AgZn2Ga3 [Fddd, No. 70] by r2SCAN => free-carrier plasma energy without interband screening 7.45 eV, unscreened plasma energy (minimum over polarisation directions) 6.00 eV, position of the lowest plasmon resonance 12.77 eV, plasmonic figure of merit −ε′/ε″ at 633 nm 0.72, α_s (opaque sample) 22 %, T_lum (film thickness 10 nm) 12 %